Calculated properties

When orthorhombic PdAgO<sub>2</sub> in Pmmm, no. 47 is calculated with GGA-PBEsol, the volume is 13.4 Å³ per atom.

When trigonal Cd<sub>6</sub>SSe<sub>5</sub> in P3m1, no. 156 is calculated with HSE, the calculated direct band gap is 1.577 eV.

When monoclinic Ti<sub>3</sub>NbAl<sub>4</sub> in C2/m, no. 12 is calculated with GGA-PBEsol (remark: without LO-TO splitting), the ω<sub>max</sub>(Γ) is 338 cm^-1.

When trigonal GaB<sub>3</sub>As<sub>3</sub>Bi in P3m1, no. 156 is calculated with PET-OMAD-S (machine-learned potential) (remark: without LO-TO splitting), the ω<sub>max</sub>(Γ) is 642 cm^-1.